Simulation summary

With r²SCAN+rVV10, we obtain for trigonal In1 Si1 Te3 (space group P-31m) a formation energy from the elements of -0.3 eV/atom. Calculations on rhombohedral Bi2 Sr1 Te4 (space group R-3m) with r²SCAN+rVV10 yield a formation energy from the elements of -0.7 eV/atom. With HSEsol, we obtain for tetragonal ordered NaIn0.5Al0.5Te2 (space group I-4) a formation energy from the elements of -0.7 eV/atom. With r²SCAN+rVV10, we obtain for monoclinic Ag2 Cd1 S2 Se2 Si1 (space group C2) a formation energy from the elements of -0.5 eV/atom. With hybrid DFT (HSE06), we obtain for tetragonal Ag1 Cd2 Ga1 O4 (space group I-42m) a formation energy from the elements of -1.1 eV/atom. With r²SCAN+rVV10, we obtain for B-type Ho2O3 a formation energy from the elements of -4.0 eV/atom. As measured, Ho2O3 (C-type, Ia-3) has a formation enthalpy of -1880.7 kJ/mol (298 K). With DFT (r2SCAN), we obtain for Mg2RuSn (space group Fm-3m) a formation energy from the elements of 0.1 eV/atom. Calculations on HgIn2S4 (space group Fd-3m) with DFT (r2SCAN) yield a formation energy from the elements of -0.6 eV/atom. With DFT (r2SCAN), we obtain for monoclinic Ag1 As1 O2 (space group C2) a formation energy from the elements of -0.9 eV/atom. Calculations on rock-salt NaCl (space group Fm-3m) with r²SCAN+rVV10 yield a formation energy from the elements of -2.2 eV/atom. Measurements on NaCl (Fm-3m) find a formation enthalpy of -411 kJ/mol (298 K, bomb calorimetry). With DFT (r2SCAN), we obtain for orthorhombic GdAlO3 a formation energy from the elements of -3.6 eV/atom. Measurements on it find a formation enthalpy of -1785 kJ/mol (perovskite, 298 K). Calculations on YB4 (space group P4/mbm) with DFT (r2SCAN) yield a formation energy from the elements of -0.7 eV/atom. As measured, YB4 (P4/mbm) has a formation enthalpy of -0.5425 eV/atom (UB4 type, 298 K, reaction calorimetry with Pt). With DFT (r2SCAN), we obtain for monoclinic Cd1 Cu2 Ge1 Se1 Te3 (space group Cm) a formation energy from the elements of -0.3 eV/atom. Calculations on FeIr7 (space group Fm-3m) with DFT (r2SCAN) yield a formation energy from the elements of -0.1 eV/atom. Calculations on tetragonal Cd1 Cs2 O4 Sn1 (space group I-4) with DFT (r2SCAN) yield a formation energy from the elements of -1.6 eV/atom. Calculations on triclinic Br4 Cl1 Ta1 (space group P-1) with hybrid DFT (HSE06) yield a formation energy from the elements of -1.1 eV/atom. Calculations on hexagonal Bi1 C2 Zr3 (space group P63/mmc) with r²SCAN+rVV10 yield a formation energy from the elements of -0.9 eV/atom. Calculations on orthorhombic Li1 Nb2 O5 (space group Cmcm) with DFT (r2SCAN) yield a formation energy from the elements of -2.8 eV/atom. With DFT (r2SCAN), we obtain for 14H-SiC a formation energy from the elements of -0.3 eV/atom. Measurements on SiC (phase not stated) find a formation enthalpy of -65.3 kJ/mol (298 K). Calculations on orthorhombic Ge1 Ir1 Zr1 (space group Pnma) with DFT (r2SCAN) yield a formation energy from the elements of -1.0 eV/atom. With DFT (r2SCAN), we obtain for trigonal Hf6 N2 O1 (space group P-31m) a formation energy from the elements of -1.5 eV/atom. With r²SCAN+U, we obtain for monoclinic Ni1 O6 P2 (space group C2/c) a formation energy from the elements of -2.2 eV/atom. With DFT (r2SCAN), we obtain for Nb3Al2N (space group P4132) a formation energy from the elements of -0.8 eV/atom. With DFT (r2SCAN), we obtain for LiLa2IrO6 (space group P21/c) a formation energy from the elements of -2.6 eV/atom.